Simulation summary

RPBE on r2SCAN geometries gives vacancy-assisted iron migration in CoSi₂ (cobalt disilicide) [Fm3̄m] (on Co's site, paired with a vacancy of Co, rich limits set by the pure elements or spontaneous vacancies, ignoring other compounds) (remark: the same calculation in r2SCAN missed its lab check; an upper bound; a lower path may be missing; diffusion in real samples may be far faster) an activation energy for diffusion including vacancy formation in the cobalt-rich limit of 4.06 eV and an activation energy for diffusion including vacancy formation in the silicon-rich limit of 2.82 eV.
PBE0-D3(BJ)/SMD//B3LYP-D4 predicts that hydrolysis of the Ge–Si bond in the SiGe cluster model Ge(SiH₃)(OH)F-SiH₃ by H2O in aqueous solution (3 further explicit waters, in pure water, associative path) (remark: this method missed its lab check; the change with temperature is unreliable; ωB97M-V's barriers for Ge and SiGe are far above those from measured etch rates) has a log10 of the Eyring rate constant per bond (s⁻¹) in pure water at 80 °C of -10.8 and a log10 of the Eyring rate constant per bond (s⁻¹) in pure water at 160 °C of -8.0.
ωB97M-V/C-PCM//B3LYP-D4 predicts that the cluster-model (Si10, H-capped, (100)-like) edge SiH₂-Si bond under oxidation by H₂O₂ with NH₃ in aqueous solution (3 further explicit waters, etchant at 1 mol/L, its parts already together, multistep oxidation) (remark: this method missed its lab check) has a Δ‡G at 25 °C (greatest increase from the reactants or any preceding local minimum) of 89.5 kJ mol⁻¹ and a log10(k_Eyring/s⁻¹) per bond at 25 °C with 1 mol/L pre-associated etchant of -2.9.
ωB97X-D3(BJ) gives the gas-phase protolysis MoCp2Cl2 + HI → MoCp2ClI + HCl a ΔSr(T = 298 K, P = 1 bar) of -4.6 J/(mol K) and a ZPE contribution to the enthalpy of reaction of 2.5 kJ mol⁻¹.
r2SCAN+rVV10 predicts that a single Al adatom at a close-packed step on the W(110) surface (remark: the slab's magnetism may be an artefact) has a nearest-neighbour distance to W at the foot of the step of 2.61 Å, a Bader charge at the foot of the step of 0.83 e and a Hirshfeld local magnetic moment magnitude at the bottom of the step of 0.01 μB.
LAK on r2SCAN geometries gives an O atom (bonded to 3 Ga; 2.28 Å from the defect) at interstitial H (charge -1; as a hydroxyl; nearest metals Ga at 2.3 Å, Ga at 2.3 Å, Ga at 2.4 Å, Ga at 2.5 Å and Ga at 2.9 Å) in a-Ga₂O₃ (remark: such values missed their lab check; a learned potential made the glass; metals trap two of the electrons; includes a lasting rearrangement of the glass) a C_Q(¹⁷O) of 6.15 MHz.
r2SCAN with semicore states gives an O atom (bonded to 1 In, 1 Ga and 1 Zn at 1.82 to 2.10 Å) in non-crystalline In–Ga–Zn oxide with [In]:[Ga]:[Zn] = 3:2:1 (defect-free, quenched sample 7) (remark: such values missed their lab check; a learned potential made the glass) a C_Q(¹⁷O) of 4.65 MHz.
r2SCAN predicts that Sn_Hf in HfSiO₄ (hafnium silicate) [I4₁/amd] (net spin 0 μB at charge 0 and 1 μB at charge -1) (remark: one charge is never the lowest (negative U); such barriers missed their lab check, and real ones can be far lower) has a Marcus barrier for electron capture in charge state 0 of 0.01 eV, a hole capture barrier Eb (classical, CCD, initial charge state q = -1) of 2.28 eV and a Marcus barrier for hole capture in charge state -1 of 1.83 eV.
r2SCAN+rVV10 gives the band of the rock of CH3 bonded to N (the highest in wavenumber of 4 such; one mode per cell) at the reacting site after the step SiMe3(NMe2) → SiMe3* + NMe2* on bare Mo(110) (1.1 nm² cell) (remark: the product may have lower forms) a portion of the band attributable to the stated motion of 75 %.
LAK on r2SCAN geometries gives an O atom (bonded to 1 Ga and 2 Zn at 1.81 to 1.99 Å) in a-GaZnO (Ga:Zn = 1:5) (defect-free, quenched sample 7) (remark: such values missed their lab check; a learned potential made the glass) a C_Q(¹⁷O) of 3.67 MHz.
RPBE predicts that Mn diffusion in bulk hcp Ru (remark: the same calculation in r2SCAN missed its lab check) has a migration energy of the Mn–vacancy pair on Ru sites of 1.98 eV.
LAK on r2SCAN geometries predicts that an O atom (bonded to 1 In and 3 Zn at 1.91 to 2.36 Å) in non-crystalline In–Ga–Zn oxide with [In]:[Ga]:[Zn] = 2:1:2 (defect-free, quenched sample 7) (remark: such values missed their lab check; a learned potential made the glass) has a C_Q(¹⁷O) of -2.47 MHz.
RPBE//rev-vdW-DF2 predicts that the reaction Ir(cod)(Cp)* → Ir(cod)* + (Cp)* on Ir(211) precovered with 7.7 NH per nm² (1.82 nm² cell, cod: 1,5-cyclooctadiene) (remark: an adsorbate's ring lies on the surface, and has nearly left its metal; a lower path may have been missed; DFT didn't follow the whole path; the reactant is unbound in this method, so this means little) has a forward activation barrier from the adsorbed reactant of 0.93 eV.
r2SCAN predicts that an O atom (bonded to 3 Ga; 3.80 Å from the defect) at an O vacancy with one H 3.9 Å away (charge -1; as H on metal; the missing O was bonded to 2 Ga and 2 Zn; the metals nearest to the vacant site are Ga at 1.4 Å, Ga at 1.7 Å, Ga at 2.1 Å, Ga at 3.0 Å and Ga at 3.6 Å) in a-GaZnO (Ga:Zn = 5:1) (remark: not checked against measurements; a learned potential made the glass; metals trap two of the electrons; without the cell's charged background, about 0.2 eV higher per unit of positive charge; with the core hole its sign may differ) has an initial-state chemical shift of the O 1s binding energy from its mean in the defect-free film of -0.21 eV and an initial-state oxygen 1s core-electron binding energy minus that of the same atom without the defect of 0.27 eV.
HSE06 gives the Oᵢ-Ge_La associate in hexagonal lanthanum oxide [P3̄m1] (charge +2, spin 1/2, about C1 symmetry, nucleus: La with 7 O at 2.31 to 2.72 Å, 3.64 Å from the atom with the most spin) (remark: the isotropic part lacks core polarization) a smallest-magnitude principal value of the HFC tensor A(¹³⁹La) of 4.08 MHz, an intermediate-magnitude principal value of the ¹³⁹La hyperfine tensor of 4.12 MHz and an eigenvalue of the ¹³⁹La hyperfine interaction tensor with the largest absolute value of 29.3 MHz.
RPBE//rev-vdW-DF2 gives the reaction Si2Cl6* → 2 SiCl3* on Co/Si-terminated CoSi(100) precovered with 1.3 iPr-amd per nm² (1.56 nm² cell, iPr-amd: N,N'-diisopropylacetamidinate) (remark: only an estimate, as no saddle converged; the clean surface's cell may differ in width) a transition-state destabilisation relative to the clean surface, both energies referenced to the gas (positive = less stable) of 1.98 eV.
PBEsol on HSE06 geometries predicts that the Y_Zr-Cl_O associate in monoclinic zirconia (charge +1, spin 1/2, on the O site with 3 Zr at a mean 2.09 Å, about C1 symmetry, nucleus: O with 4 Zr at 2.17 to 2.28 Å, 2.82 Å from the atom with the most spin) (remark: this charge is never the stable one) has a ¹⁷O Fermi contact term of -3.10 MHz, a ¹⁷O dipolar hyperfine coupling T (A∥ = a_iso + 2T) of -5.07 MHz, a quadrupolar coupling constant χ of oxygen-17 of -0.93 MHz and a spin-up minus spin-down electron count in the atom's Voronoi cell of 0.031 electrons.
RPBE//rev-vdW-DF2 predicts that Ta(CH₃OH)(CH₃O)₄N/ε-TaN(101̄1) (N-terminated surface) (remark: the same calculation in rev-vdW-DF2 missed its lab check; some starts fell apart, so it may be short-lived) has an energy of formation from Ta(s), CH₄(g), H₂O(g), NH₃(g) and H₂(g) of 1.76 eV.
PW6B95-D3(BJ)//ωB97X-D3(BJ) predicts that the gas-phase ligand-exchange reaction RuOF₄ + BCl₃ → RuOClF₃ + BCl₂F (remark: not checked against measurements; part of the path wasn't followed, so the barrier may be higher) has an enthalpy barrier at 298 K with respect to the free reactants on the singlet potential energy surface of 22.7 kJ mol⁻¹.
rev-vdW-DF2//r2SCAN+rVV10 predicts that the etch step (*Ge)GeF3 + H2O(g) → *GeH + GeF3(OH)(g) (H2O breaking the last Ge-Ge back bond; once the site has reacted with 2 F2) on F-terminated Ge(111) (one F per surface Ge atom) (1.25 nm² cell) (remark: not checked against measurements; an adsorbed atom starts beneath the surface) has an E_ads of the reactant (negative if bound) of -0.68 eV.
r2SCAN on PBEsol geometries gives randomly placed Zr atoms on Sc sites in Al3Sc [Pm-3m] (12.0 per 100 lattice sites, or 48% of the Sc sites) an electronic density of states at the Fermi energy, N(EF) of 0.29 states/(eV atom).
transition-state theory with Eckart tunneling on PBE0-D3(BJ)//ωB97X-D3(BJ) predicts that the homogeneous gas reaction in which CuI oxidatively adds H₂O to afford CuH(OH)I (remark: the same calculation in ωB97M-V missed its lab check on rates; part of the path wasn't followed, so the barrier may be higher; needs a change of spin, so may be far slower; may be far slower at low pressure; a path in another spin may be far faster) has a common logarithm of the limiting high-pressure second-order rate constant in cm³/(molecule·s) at 100 °C via the triplet pathway of -49.4, a common logarithm of the limiting high-pressure second-order rate constant in cm³/(molecule·s) at 200 °C via the triplet pathway of -41.4, a common logarithm of the limiting high-pressure second-order rate constant in cm³/(molecule·s) at 300 °C via the triplet pathway of -36.1 and a common logarithm of the limiting high-pressure second-order rate constant in cm³/(molecule·s) at 400 °C via the triplet pathway of -32.4.
HSE06-D3(BJ) on r2SCAN+rVV10 geometries predicts that a bilayer of HfSSe (S-Hf-Se from the bottom) in AbC BcA stacking (sites lettered from the bottom, anions in capitals) (remark: not checked against measurements; sensitive to the layer spacing, which this method didn't relax) has a ΔE_stack vs. AbC AbC of 32.53 meV per unit cell.
LAK with a full core hole on r2SCAN geometries predicts that an O atom (neighbours Ga at 1.86 Å (which has 5 O), In at 2.10 Å (5 O), In at 2.10 Å (5 O); 2.57 Å from the defect) at an O vacancy (charge 0; the missing O was bonded to 3 In and 1 Zn; nearest metals In at 1.4 Å, In at 2.0 Å, In at 2.7 Å, Zn at 2.7 Å and Ga at 3.1 Å) in amorphous InGaZnO4 (cooled at 3 K/ps) (1 eV broadening, energy scale calibrated to ZnO's measured peak) (remark: such values missed their lab check; a learned potential made the glass; it may ionize in a larger cell) has a photon energy at which the O K-edge absorption cross section first reaches 0.25 Mb of 531.37 eV, an O K-edge XAS centroid (528–548 eV) of 538.54 eV, an O K-edge NEXAFS peak position (1st of 3) of 534.1 eV, an O K-edge XAS peak position (peak 2 of 3) of 536.3 eV and an O K-edge absorption peak energy (3rd of 3 peaks) of 538.9 eV.
HSE06-D3(BJ)//r2SCAN+rVV10 gives the reaction LaI2* + Cl* + HI(g) → LaI3* + HCl(g) at a top La atom (originally bonded to 8 Cl) on LaCl₃(101̄0) slab (1.96 nm² cell) (remark: not checked against measurements; a state may be metastable) an energy change on ligand uptake of -0.04 eV.
HSE06 ΔSCF on r2SCAN geometries predicts that Nb on Si's site in zinc-blende SiGe [F-43m] (an ordered alloy, charge +1, atom: Ge with 3 Si at 2.47 Å and 1 Nb at 2.82 Å, 2.8 Å from the defect) (remark: such values missed their lab check; one k-point can split like atoms by about 0.3 eV) has a binding-energy shift of the Ge 2p photoemission peak from its position in the defect-free material of 0.12 eV.
r2SCAN ΔSCF on HSE06 geometries gives an O atom (bonded to 2 Al at 1.81 to 1.92 Å and 2 Zn at 1.98 to 2.17 Å; 3.4 Å from the defect's centre; at the interface) at N on O's site with added H (charge 0; 1.7 Å into the amorphous InGaZn4O7 from the interface) in a stack of amorphous Al2O3 on amorphous InGaZn4O7 (remark: atoms' shifts narrowly missed their lab check; one small model of the interface) a change in the same atom's O 1s binding energy on introducing the defect of 0.10 eV.
r2SCAN+rVV10 gives HfO₂ (amorphous, initially bare) after HCl adsorption to a surface coverage of 10.0 per square nanometer (1.20 nm² cell) (remark: a rebuilt layer, which a real surface needn't reach; from a provisional projection; one patch of a glass that a learned potential made) an initial mean ICOHP of intact Hf–O backbonds, surface Hf later bonded to 1 added Cl of -5.20 eV and a final-state average ICOHP of the unbroken back bonds to O of surface Hf atoms having 1 added Cl neighbors of -5.02 eV.
PBEsol on HSE06 geometries gives O on N's site next to Si on B's site in BN [F-43m] (charge +1, spin 1/2, about Cs symmetry, nucleus: B with 3 N at 1.51 to 1.56 Å, with the most spin) (remark: this charge is never the stable one) an isotropic ¹¹B hyperfine coupling constant of 66.3 MHz, a ¹¹B anisotropic hyperfine constant b (A∥ = a + 2b) of 24.6 MHz, a ¹¹B nuclear quadrupole coupling eQV_zz/h of 1.39 MHz and a spin-up minus spin-down electron count in the atom's Voronoi cell of 0.313 electrons.
LAK on r2SCAN geometries predicts that a Zn atom (bonded to 4 O at 1.92 to 2.03 Å) in a-InZnO (In:Zn = 1:2) (defect-free, quenched sample 4) (remark: such values missed their lab check; a learned potential made the glass) has a nuclear quadrupole coupling constant C_Q of ⁶⁷Zn of 20.7 MHz.
TASK on r2SCAN geometries predicts that P-substituted ZnSe (F-43m, Se-site dopant fraction 6.25%, dopant concentration 1.4×10²¹ cm⁻³) (periodic array of neutral dopants, at the undoped r2SCAN lattice, no spin-orbit coupling) (remark: not checked against measurements) has a Fermi level depth below the valence band maximum (undoped host, rigid-band approximation, same hole concentration) of 0.228 eV and a DOS at the Fermi level in the rigid-band approximation (undoped host, same hole density) of 9.3e+21 per eV per cm³.
transition-state theory with Eckart tunneling on ωB97M-V//ωB97X-D3(BJ) gives the gas-phase ligand exchange RhCl3 + BBr3 → RhBrCl2 + BBr2Cl (remark: not checked against measurements; in ωB97M-V at 300 °C it's limited by collisions, so only an upper bound; a ground state's spin is unsure; a lower saddle may exist; overstated, as the saddle lies below the reactants) a decadic logarithm of the fraction of reactive collisions in the infinite-pressure limit at 100 °C of 0.0, a decadic logarithm of the fraction of reactive collisions in the infinite-pressure limit at 200 °C of 0.0, a decadic logarithm of the fraction of reactive collisions in the infinite-pressure limit at 300 °C of 0.0 and a decadic logarithm of the fraction of reactive collisions in the infinite-pressure limit at 400 °C of -0.1.